[DD-RSH-CAM] KHCO3 in P-1: theoretical electronic band gap = 10.54 eV